{"compound": "KAtCl4", "space_group": "I4/mcm", "method": "r2SCAN+rVV10", "m_e* [m_0]": 1.20}
{"compound": "InSnVBr6", "space_group": "P312", "method": "r2SCAN+U+rVV10", "m_e* [m_0]": 3.20}
{"compound": "As3Ca2Mg2", "space_group": "C2/m", "method": "DFT-r2SCAN", "m_e* [m_0]": 0.55}
{"compound": "AuRbS3", "space_group": "C2/c", "method": "r2SCAN+rVV10", "m_e* [m_0]": 0.77}
{"compound": "CH3NH3SnCl3", "space_group": "Pm", "method": "r2SCAN+rVV10", "m_e* [m_0]": 0.96}
{"compound": "K5Te3", "space_group": "I4/m", "method": "r2SCAN+rVV10", "m_e* [m_0]": 0.24}
{"compound": "H2Na2SSe", "space_group": "Pmc2_1", "method": "DFT-r2SCAN", "m_e* [m_0]": 0.43}
{"compound": "Eu(OH)3", "space_group": "P63/m", "method": "DFT-r2SCAN", "m_e* [m_0]": 29.00}
{"compound": "CoHg2KO4", "space_group": "I222", "method": "r2SCAN+U", "m_e* [m_0]": 0.80}
{"compound": "MoNaO8S2", "space_group": "P-3", "method": "r2SCAN+U", "m_e* [m_0]": 9.20}
{"compound": "CsGdTe2", "space_group": "P6_3/mmc", "method": "r2SCAN+rVV10", "m_e* [m_0]": 0.57}
{"compound": "TlHIF7", "space_group": "P-1", "method": "DFT-r2SCAN", "m_e* [m_0]": 3.30}
{"compound": "CuLi2NbS4", "space_group": "Pmn2_1", "method": "DFT-r2SCAN", "m_e* [m_0]": 2.10}
{"compound": "BeCl4Ge", "space_group": "Cmcm", "method": "r2SCAN+rVV10", "m_e* [m_0]": 0.72}
{"compound": "Cl2F2KV", "space_group": "Cmmm", "method": "r2SCAN+U", "m_e* [m_0]": 12.00}
{"compound": "GaSiTe3", "space_group": "C2/m", "method": "r2SCAN+rVV10", "m_e* [m_0]": 0.49}
{"compound": "K4O8ScTl3", "space_group": "R-3m", "method": "DFT-r2SCAN", "m_e* [m_0]": 0.35}
{"compound": "Cu3NaTe2", "space_group": "R-3m", "method": "DFT-r2SCAN", "m_e* [m_0]": 0.13}
{"compound": "Br10CoLa6", "space_group": "P-1", "method": "r2SCAN+rVV10", "m_e* [m_0]": 12.00}
{"compound": "Na2PbPuSe4", "space_group": "P2/m", "method": "r2SCAN+rVV10", "m_e* [m_0]": 28.00}
{"compound": "DyKO2", "space_group": "R-3m", "method": "DFT-r2SCAN", "m_e* [m_0]": 0.67}
{"compound": "CrPaSe4", "space_group": "C2/c", "method": "DFT-r2SCAN", "m_e* [m_0]": 1.70}
{"compound": "aluminum monoselenide", "space_group": "P-6m2", "method": "r2SCAN+rVV10", "m_e* [m_0]": 0.63}
{"compound": "As3Ba2U", "space_group": "C2/m", "method": "r2SCAN+rVV10", "m_e* [m_0]": 3.80}
{"compound": "CdGa4S8Zn", "space_group": "P-4", "method": "DFT-r2SCAN", "m_e* [m_0]": 0.25}
{"compound": "C7H16AgB11N4", "space_group": "P-1", "method": "r2SCAN+rVV10", "m_e* [m_0]": 8.10}
{"compound": "FNaO4VY", "space_group": "C2/m", "method": "DFT-r2SCAN", "m_e* [m_0]": 1.90}
{"compound": "C13H11FeNO", "space_group": "P-1", "method": "r2SCAN+rVV10", "m_e* [m_0]": 8.90}
{"compound": "RbTmSnCl6", "space_group": "P312", "method": "r2SCAN+rVV10", "m_e* [m_0]": 2.70}
{"compound": "ordered Hg0.25Cd0.75Te", "space_group": "I-42m", "method": "r2SCAN+rVV10", "m_e* [m_0]": 0.07}
{"compound": "PbLuF5", "space_group": "C2/c", "method": "DFT-r2SCAN", "m_e* [m_0]": 0.78}
{"compound": "C6H4AgNO2", "space_group": "P2_1/c", "method": "r2SCAN+rVV10", "m_e* [m_0]": 3.30}